Calculated properties

## Al4In3AuBa2 [P-4m2, no. 115], N(i)^0 defect, 30-atom cell, from the pure elements
r2SCAN results
formation energy: -0.56 eV

## Fe4Co4Ni5 [I4/m], neutral Co vacancy, 26-atom cell, from the pure elements
vdW-DF2 results
remark: doubtful: it includes the strain energy of another functional's geometry
formation energy: 0.93 eV

## Al2Ga2P3As [C2, no. 5], Va(Ga)^0 defect, 32-atom cell, from the pure elements
HSE06 results
remark: doubtful: it includes the strain energy of another functional's geometry
formation energy: 5.20 eV

## Sc2Cu2Bi [P4/mbm], neutral N interstitial, 30-atom cell, from the pure elements
r2SCAN results
formation energy: -1.89 eV

## ZnHg3CdSe5 [Imm2, no. 44], Zn(Hg)^0 defect (site 1 of 3), 30-atom cell, from the pure elements
r2SCAN results
formation energy: -1.13 eV

## CaY2Cu [P4/mmm], neutral Cu vacancy, 32-atom cell, from the pure elements
r2SCAN results
formation energy: 1.22 eV

## V2TiBaO8 [C2/m, no. 12], neutral vanadium-on-Ti antisite, 48-atom cell, from the pure elements
r2SCAN results
formation energy: 2.36 eV

## Ga3La [P63/mmc, no. 194], La(Ga)^0 defect, 24-atom cell, Ga-rich
HSE06 results
remark: doubtful: it includes the strain energy of another functional's geometry
formation energy: 4.37 eV